Calculated properties

H transfer from adsorbed H2O to the surface, leaving adsorbed OH, on Rh(211) already bearing 1.7 MeCp ligands per square nanometer (A = 1.78 nm²) was studied in RPBE//rev-vdW-DF2 (remark: the layer rearranges into a lower form than its reference; the layer has a lower arrangement that the search missed; counts from the reactant's rearranged layer), where its ETS − EIS, with the adsorbed reactant as initial state equals 0.81 eV.